We ran PBE+D3(BJ) on Zn_Al (site 1 of 4) in ordered AlSe₀.₇₅S₀.₂₅ [P3m1] (1 in 16) (remark: doubtful: the moment doesn't fit the electron count, so bands are partly filled on this k-mesh) and found that its calculated widest band gap in the vicinity of the Fermi level is 0.989 eV and its calculated occupied-unoccupied gap is 0.000 eV.
Measurements on Mg0.5Zn0.5O (alloy) find a band gap of 4.5 eV (film, metastable solid solution). When Ga substituting for Zn (site 2 of 2) in MgZnO2 [P3m1] (1 in 8) is calculated with PBE+U+D3, the calculated widest band gap in the vicinity of the Fermi level is 1.534 eV and the calculated occupied-unoccupied gap is 0.000 eV.